Computed values

Q: What does a mean-field microkinetic model on optB88-vdW//rev-vdW-DF2 (worse than guessing on published processes) give for thermal ALD of MoSi2 on Mo/Si-terminated tetragonal MoSi2(110) from MoO2Cl2, then Si2Cl6, then H2 (doses: 10 Pa for 2 s then 100 Pa for 10 s then 100 Pa for 10 s, with 5 s purges) (remark: this model missed its lab check; some by-products' volatility is assumed; no growth of MoSi2, with solid SiO2 favoured; that may be false, as this functional puts deposition too far uphill)?
A: The net GPC (Mo, 100 °C) is 0.00 atoms/nm², the net GPC (Si, 100 °C) is 0.00 atoms/nm², the net GPC (Mo, 200 °C) is 0.074 atoms/nm² and the net GPC (Si, 200 °C) is 0.15 atoms/nm².

Task: estimate the result of a mean-field microkinetic model on optB88-vdW//rev-vdW-DF2 (worse than guessing on published processes) for thermal ALD of Mo on Mo(321) using MoO2(acac)2 followed by O3 (doses: 10 Pa for 2 s then 100 Pa for 10 s, with 5 s purges, acac: acetylacetonate) (remark: this model missed its lab check; every site acts as a step edge in the model; the precursor already loosens a ligand as it lands; the model has no sink for the precursor's carbon, so any that stays limits growth; saturation is unsure, as dense layers rebuild the surface; no growth of Mo, with solid C favoured; that may be false, as this functional puts deposition too far uphill).
Answer: net GPC (Mo, 200 °C) 0.00 atoms/nm² and net GPC (Mo, 300 °C) 0.00 atoms/nm²